Calculated properties

rhombohedral Al₇PAs₆ in R3m; PET-MAD-S 1.6 (machine-learned potential); lowest q = 0 optical phonon frequency ν_opt (minus sign if imaginary) 41.54 cm⁻¹
orthorhombic Co₂PtNiSi₄ in Amm2; PET-OMat-S (machine-learned potential); lowest q = 0 optical phonon frequency ν_opt (minus sign if imaginary) 91.45 cm⁻¹